DFT results

We ran r²SCAN, from the Fermi surface on Ge3As2 in R-3m and found that its ⟨ω$_{p}$⟩ (r2SCAN) is 6.27 eV.